adsorbate-free Cu (111) facet, surface Cu atom (bonded to 9 Cu, and to I of the adsorbate; level with the adsorbate-free surface's top heavy atom; one of 5 alike) beside reacted SiH2I2 (split into H2ISi (on Cu) and I (on Cu)), surface coverage 1.14 nm⁻²
functional: r2SCAN ΔSCF on r2SCAN+rVV10 geometries
remark: its lab check passed, but had no case like this; other products may be lower
Cu 2p3/2 BE (vs. E_F, one-point calibration to experiment): 932.70 eV
Cu 2p3/2 binding energy shift relative to the substrate peak: -0.10 eV
Cu 2p3/2 CLS in the initial-state approximation, relative to the substrate peak: -0.21 eV
final-state term of ΔE_B(Cu 2p3/2) relative to the substrate peak: 0.11 eV